formula & space group & method & result \\
\hline
Pb7Cl2F12 & P-6 & r2SCAN & calculated direct band gap deformation potential ∂Eg,dir/∂ln V 2.84 eV; bulk modulus of elasticity 53.9 GPa \\
GaAuSc & P-6m2 & r2SCAN & Im ε_inter at ħω = 3 eV 14; Im ε_inter at ħω = 5 eV 10 \\